DFT results

r²SCAN predicts that Ge1 Sb2 Te4 [R-3m, No. 166] (under biaxial strain of +1% in the (0001) plane, other dimensions fixed) has a calculated band-gap energy of 0.00 eV.
HSE06@PBE predicts that ordered Ge0.5Si0.5O2 [C2, No. 5] (-1.5% uniaxial strain parallel to [001]) has a calculated band-gap energy of 6.03 eV.